solid Cr(C2HF2N)(CO)5 (C2HF2N has SMILES [C-]#[N+]C(F)F), crystal of discrete molecules packed in P-1, 2 f.u. in the primitive cell
functional: rev-vdW-DF2
calculated density: 1.888 g/cm3
lowest zone-center optical phonon frequency: 31 1/cm

amorphous InGaZnO_x (In/Ga/Zn molar ratio 3/1/1), O atom (bonded to 3 In and 1 Ga; 3.70 Å from the defect) at an O vacancy (charge +2; the missing O was bonded to 2 In and 2 Zn; nearest metals Zn at 2.1 Å, In at 2.2 Å, In at 2.4 Å, Zn at 3.1 Å and In at 3.8 Å)
functional: LAK on r2SCAN geometries
remark: such values missed their lab check; a learned potential made the glass
electric quadrupole coupling constant C_Q of the O-17 nucleus: 3.39 MHz

OH-terminated amorphous SiO2 (4.1 OH nm⁻²), Si atom (in C2H8NSi; bonded to 2 H and N, and to O of the surface) of the adsorbed product of the step O-SiH2(NEt2)* → O-SiH2(NHEt)* + CH2=CH2 (earlier: SiH2(NEt2)2 binds at O-H and loses NEt2 as HNEt2), θ = 0.69 nm⁻²
functional: PBEsol ΔSCF on r2SCAN+rVV10 geometries
remark: its lab check passed, but had no case like this; one small patch, and a learned potential made the glass; the surface is metastable, as it has a lower form; the product may have lower forms
Si 2p3/2 core ionization energy (relative to the vacuum level of the surface with no adsorbate, calibrated using one experimental peak): 107.42 eV
Si 2p3/2 binding energy shift relative to the substrate peak: -1.17 eV

isolated Pt adatom on strained Rh(111) (in-plane ε_xx = ε_yy = −1.5%)
functional: transition-state theory on r2SCAN+rVV10 with PBEsol's prefactor
remark: not checked against measurements; the slab's magnetism may be an artefact
per-path rate constant for hopping in the lowest-barrier direction at 25 °C: 6.1e+08 s⁻¹
per-path rate constant for hopping in the lowest-barrier direction at 100 °C: 2.9e+09 s⁻¹
per-path rate constant for hopping in the lowest-barrier direction at 250 °C: 1.7e+10 s⁻¹
per-path rate constant for hopping in the lowest-barrier direction at 400 °C: 4.7e+10 s⁻¹

surface step Si3H8* + I* → SiH3SiH2SiH2* + HI* on the Si-terminated Mo3Si(110) surface carrying 5.9 preadsorbed I per nm², simulation cell of 1.35 nm² in the surface plane
functional: harmonic transition-state theory on RPBE//rev-vdW-DF2
remark: the layer rearranges into a higher form than its reference, and a lower one may exist
log10 of the site-normalized backward rate constant in s⁻¹ at unit coverages, 300 °C: -6.0

SiF(CH3)3(ads) → SiF(CH3)2(ads) + CH3(ads) on Pt(111)
functional: rev-vdW-DF2
transition-state Si–C bond length for the bond being broken: 2.35 angstrom
magnitude of the imaginary frequency at the transition state in the rigid-slab approximation: 78 1/cm
q_Bader(ads) at the TS: 0.46 e
ZPVE correction to the forward barrier height: 0.00 eV

interstitial H in amorphous In-Sn-Zn oxide (In:Sn:Zn = 3:1:2), charge +1, as a hydroxyl whose O is bonded to Sn at 2.16 Å, In at 2.24 Å, In at 2.48 Å, with the next O 2.04 Å from H
functional: DFT (r2SCAN)
remark: a learned potential made the glass; this method's wavenumbers just missed their lab check
harmonic wavenumber of the O–H stretching mode: 3536 1/cm
bond length d(O-H): 0.976 angstrom
net charge on H by Bader partitioning: 0.61 e

H in place of one Co atom in the top plane of the ferromagnetic Co(0001) surface, H sits at the side of the vacancy, whose formation is included
functional: RPBE on rescaled rev-vdW-DF2 geometries
remark: the same calculation in rev-vdW-DF2 missed its lab check on pure metals; metastable, as the impurity lies lower away from the site
energy to substitute H for Co, with H from ½ H2(g) and Co returned to ferromagnetic Co(s): 0.99 eV
seg. energy (ref. like site at depth 4.0 Å, negative favors this site): -0.86 eV

Pd2Si (space group P-62m), boron trapped by the silicon vacancy, most stable of the inequivalent Si sites, B next to 9 Pd, Si vacancy formation counted, references α-rhombohedral B and pure Si
functional: PBEsol on rescaled r2SCAN geometries
remark: not checked against measurements
E_sol (no ZPE): 1.78 eV

AsGaIn≡As• near Al2O3 on As-terminated In0.5Ga0.5As(001), 1.4 Å into the In0.5Ga0.5As from interface 2, the lower As-terminated (001) face of In0.5Ga0.5As against Al2O3, total charge 0, reaction: As-H → H in one of that atom's back bonds
functional: HSE06 + transition-state theory with a kT/h prefactor
remark: one path at one site in one model; the bonds that change differ from those named; the reactants have a lower arrangement; not checked against measurements
log10(k_f/s⁻¹) with zero-point energy correction at 125 °C: 5.4
log10(k_f/s⁻¹) with zero-point energy correction at 400 °C: 8.7

Si(OH)2F-NHSiH3 + 2 HF reaction in water (Si–N cleavage, silicon nitride cluster model), extra explicit H2O: 3, etchant: 1 mol/L, preassociated, mechanism: associative
functional: ωB97M-V/C-PCM//B3LYP-D4
remark: this method missed its lab check; the change with temperature is unreliable; ωB97M-V's Si-N barriers are far below those from measured etch rates
log10(k_Eyring/s⁻¹) per bond at 80 °C with 1 mol/L pre-associated etchant: 4.6

aqueous oxalic acid attack breaking the Mo-O bond of MoO2(OH)-OMoO2OH (MoO3 cluster model), explicit solvation by 3 further H2O, 1 mol dm⁻³ etchant, mechanism in which the metal first coordinates the new ligand
functional: LC-ωPBE-D3(BJ)/SMD//B3LYP-D4
remark: this method missed its lab check; includes the metal's uptake of water; the metal may hold too few waters; forms with a further bridge, which can be much lower, were left out
ΔG of the reactant complex vs. separated reactants (25 °C): 12.3 kJ mol⁻¹
free energy of the Mo–O bond-forming transition state TS1 relative to the isolated reactants at 25 °C: 25.9 kJ mol⁻¹
relative free energy ΔG of IM1 at 25 °C (bond still intact, new ligand other than water at the metal centre, separated reactants taken as zero): -13.3 kJ mol⁻¹
Gibbs free energy of the second intermediate (bond intact, new non-water ligand on the metal) relative to the separated reactants at 25 °C: -26.4 kJ mol⁻¹
G_rel of the 3rd TS (Mo-O bond-breaking step, T = 25 °C, zero at isolated reactants): 6.5 kJ mol⁻¹
ΔG(separated reactants → product complex) at 25 °C: -9.8 kJ mol⁻¹

Si(111), with one OH on each top Si atom, ordered monolayer of the silanetriol C10H7F17O3Si (O-H* + R-Si(OH)3 → O-Si(OH)2R* + H2O, R = 1H,1H,2H,2H-perfluorodecyl), 2.23 molecules per nm², 2 per cell
functional: rev-vdW-DF2
remark: this kind of calculation missed its lab check; the silanes aren't cross-linked
coating thickness t (highest atom of the surface before coating to highest atom of the monolayer, H ignored): 10.5 angstrom

bare Cu2O(111), reaction WF6 → WF5* + F* (dissociative adsorption), periodic cell with a 1.24 nm² cross section
functional: transition-state theory on r2SCAN+rVV10
remark: this method missed its lab check on barriers; other bonds change too
log10(k/s⁻¹) from the adsorbed state at 100 °C: 11.0
log10(k/s⁻¹) from the adsorbed state at 200 °C: 11.3
log10(k/s⁻¹) from the adsorbed state at 300 °C: 11.6
log10(k/s⁻¹) from the adsorbed state at 400 °C: 11.8

N dangling bond back-bonded to two Si with F added, near the interface of Si3N4 with the polar faces of Al0.25Ga0.75N, N-face (000-1) Al0.25Ga0.75N/a-Si3N4 interface 2, 4.6 Å into the Si3N4
functional: TASK
remark: one site in one model; shallow levels aren't counted; a lower structure may be missing; the passivant doesn't stay bonded at the defect; the defect moves or rebonds away from this site; a nearby site is lower; a lower state of another sort isn't counted; the carrier is trapped on other atoms nearby
stable charge state q at E_F = E_V (Al0.25Ga0.75N): 1 e
most stable defect charge when the Fermi energy is at the bottom of the Al0.25Ga0.75N conduction band: -2 e

a-In2O3, In atom (bonded to 6 O; 3.69 Å from the defect) at interstitial H (charge -1; as H on metal; nearest metals In at 1.9 Å, In at 2.8 Å, In at 2.8 Å, In at 3.1 Å and In at 3.5 Å)
functional: LAK on r2SCAN geometries
remark: such values missed their lab check, which had only other elements; a learned potential made the glass; usually not the lowest form at this charge; the sign means little, as η is near 1
¹¹⁵In nuclear quadrupole coupling constant (C_Q): 72 MHz

gaseous Cu(dmap), name: (1-dimethylamino-2-propoxo)copper
functional: binary-encounter-Bethe (BEB) theory on G0W0 levels//ωB97X-D3(BJ)
remark: not checked against measurements
electron-impact ionisation rate coefficient for Maxwellian electrons at kT = 2 eV: 8.4e-16 m³/s
electron-impact ionisation rate coefficient for Maxwellian electrons at kT = 3 eV: 5.4e-15 m³/s
electron-impact ionisation rate coefficient for Maxwellian electrons at kT = 5 eV: 3.1e-14 m³/s
electron-impact ionisation rate coefficient for Maxwellian electrons at kT = 10 eV: 1.5e-13 m³/s

monoclinic ZrO2 (space group P21/c), Ge on Zr's site next to Hf on Zr's site, charge +1, spin 1/2, about C1 symmetry, nucleus: Zr with 7 O at 2.03 to 2.22 Å, 2.22 Å from the atom with the most spin
functional: DD-PBE0 on HSE06 geometries
remark: the isotropic part is numerically unsure by about 3 MHz; the isotropic part lacks core polarization
a_iso(⁹¹Zr): 8.84 MHz

the reaction cyclo[CH2CH2CH2CH2CH2CH2CH2CH2]* → cyclo[CH2CH2CH2CH2CH2CH2CH2CH]* + H* on Al/Cu-terminated η2-CuAl(001) (axes b < c < a)
functional: harmonic transition-state theory on rev-vdW-DF2
remark: this method missed its lab check on barriers
log10 of the forward rate coefficient in s⁻¹ at 200 °C: -1.5
log10 of the forward rate coefficient in s⁻¹ at 300 °C: 0.9
log10 of the forward rate coefficient in s⁻¹ at 400 °C: 2.6
log10 of the site-normalized backward rate constant in s⁻¹ at unit coverages, 300 °C: 0.5
log₁₀ of the surface reaction probability per collision from the gas phase at 300 °C: -10.6

V_O near the Al2O3/Ge(001) interface, 0.6 Å into amorphous Al2O3 from interface 2 = lower (001) Ge face against Al2O3, 1 Al + 2 Ge coordinated site
functional: HISS
remark: one site in one model; shallow levels aren't counted
most stable charge state over the full Ge bandgap: 0.00 e

dissociation of adsorbed CH3OH into adsorbed CH3O and H on Ir(100)
functional: optB88-vdW//rev-vdW-DF2
remark: the same calculation in rev-vdW-DF2 missed its lab check
activation energy (E_a) relative to the adsorbed reactant state: 0.54 eV
E_TS relative to the gas-phase reactant: -0.24 eV

substitutional Al (for Sc) at the Al3Sc/wurtzite-AlN (111)/(000-1) coincidence interface, AlN N-terminated, most compressed Sc site, 1.16 nm² per antisite atom, 4:13 surface-cell supercell match, 13.9° in-plane twist, strain of 3.2% and 3.2% applied to AlN
functional: DFT (r2SCAN)
remark: not checked against measurements; an idealized interface, with no sites tried inside the AlN
segregation energy relative to a substitutional site in bulk Al3Sc (negative = favorable segregation): -0.16 eV

Ru on the Al site at the Σ5 (310)[001] symmetric tilt grain boundary of L1_2 Al3Sc, GB solute coverage = 0.95 atoms nm⁻²
functional: LAK + Landauer transport
remark: the same calculation in r2SCAN missed its lab check on pure metals' clean boundaries; may not be converged
Δγ_GB (specific resistance change from the clean GB): 0.030 fΩ m²
AR: 1.84 fΩ m²
electron reflection coefficient R (mean): 51.5 %
Landauer conductance per unit cross-sectional area: 0.2799 ×10¹⁵ S/m²

sapphire (Al2O3), F–C defect pair (F_O–C_O), charge +1, spin 1, about C1 symmetry, nucleus: O with 4 Al at 1.86 to 1.98 Å, 2.72 Å from the atom with the most spin
functional: hybrid DFT (HSE06)
remark: the ground state is unsure
smallest-magnitude principal value of the ¹⁷O hyperfine tensor: -8.67 MHz
¹⁷O principal hyperfine coupling constant (middle by magnitude): -8.78 MHz
¹⁷O principal hyperfine coupling constant (largest in magnitude): -18.6 MHz
core-polarization contribution to the ¹⁷O isotropic hyperfine coupling constant: 2.32 MHz